Calculated properties

At the DFT (r2SCAN) level, scandium substituting for niobium (site 1 of 2) in Ta₃Nb₂VC₃ (No. 156) (1 in 8) shows an energy of substitution of 0.50 eV.
At the DFT-PBEsol level, cobalt substituting for iridium in LiIr (No. 187) (1 in 18) shows an energy of substitution of 0.69 eV.
According to DFT (LDA), sulfur substituting for nitrogen (site 1 of 5) in YSc₃AlN₅ (No. 160) (1 in 15) (remark: doubtful: it includes the strain energy of another functional's geometry) has an energy of substitution of 1.49 eV.
At the DFT-PBEsol level, zirconium substituting for lanthanum in LaBi₂ (No. 64) (1 in 8) shows an energy of substitution of 1.74 eV.
According to DFT-PBEsol, an iodine substitutional in Se (selenium) (No. 221) (1 in 64) (remark: doubtful) has an energy of substitution of 0.38 eV.
According to r2SCAN+rVV10, bismuth substituting for tin in cubic triniobium tin (1 in 8) has an energy of substitution of 0.71 eV.
According to DFT-PBEsol, As substituting for S (next to 3 Sc) in a sheet of Sc2Ge2S5 (1 in 20) has an energy of substitution of 3.16 eV.
At the DFT-PBE level, silicon substituting for aluminum (site 2 of 3) in In₂GaAl₃N₆ (No. 156) (1 in 9) shows an energy of substitution of 1.56 eV.
At the DFT-PBE level, antimony substituting for germanium (3-fold site) in SnGe₂SeTe₂ (No. 156) (1 in 8) (remark: doubtful) shows an energy of substitution of 0.65 eV.
According to PET-OMat-S (machine-learned potential), aluminum substituting for hafnium in HfAu₂ (No. 139) (1 in 9) has an energy of substitution of 0.64 eV.
At the DFT-PBE level, aluminum substituting for gallium in Ta₃Ga₂ (No. 127) (1 in 12) shows an energy of substitution of 0.08 eV.
According to MACE-MPA-0+D3(BJ) (machine-learned potential), Sb substituting for Zr in BaSrHfZrO6 (P4/mmm) (1 in 4) has an energy of substitution of 5.62 eV.
At the PET-OMat-S (machine-learned potential) level, gallium substituting for zinc (site 1 of 2) in ZnCdSe₂ (No. 156) (1 in 8) shows an energy of substitution of 0.74 eV.
At the DFT-PBE level, germanium substituting for aluminum in Sc₂Al (No. 194) (1 in 12) shows an energy of substitution of -0.76 eV.
At the DFT (LDA) level, mercury substituting for antimony in ScGe₂SbTe₅ (No. 156) (1 in 4) (remark: doubtful: it includes the strain energy of another functional's geometry) shows an energy of substitution of 0.25 eV.
According to DFT-PBEsol, carbon substituting for phosphorus in Al₂NP (No. 156) (1 in 9) (remark: doubtful) has an energy of substitution of 0.50 eV.
According to DFT (r2SCAN), platinum substituting for nickel (site 2 of 3) in FeNiB (No. 38) (1 in 8) (remark: doubtful: it includes the strain energy of another functional's geometry) has an energy of substitution of 0.49 eV.
At the PET-MAD-S 1.6 (machine-learned potential) level, antimony substituting for germanium in GeCSi₆ (No. 146) (1 in 4) shows an energy of substitution of 1.04 eV.
According to PW91, bismuth substituting for silicon (next to 4 Si) in SnSi₇ (No. 215) (1 in 28) (remark: doubtful: it includes the strain energy of another functional's geometry) has an energy of substitution of 1.40 eV.
At the MACE-MPA-0 (machine-learned potential) level, Bi substituting for Si in MnSiN2 (Pna21) (1 in 8) shows an energy of substitution of 5.22 eV.
At the DFT (LDA) level, chlorine substituting for sulfur (site 1 of 3) in NbSn₂S₆ (No. 164) (1 in 24) (remark: doubtful: it includes the strain energy of another functional's geometry) shows an energy of substitution of -0.33 eV.
According to WC, indium substituting for silver in AgCuAl₃ (No. 156) (1 in 6) (remark: doubtful: it includes the strain energy of another functional's geometry) has an energy of substitution of 1.41 eV.
At the PET-OMat-S (machine-learned potential) level, titanium substituting for scandium in Na₃ScCl₆ (No. 14) (1 in 4) shows an energy of substitution of 2.31 eV.
According to DFT-PBEsol, lead substituting for germanium (next to 2 Ge, 2 Ni and 4 Pd) in PdNiGeSi (No. 6) (1 in 8) has an energy of substitution of 1.33 eV.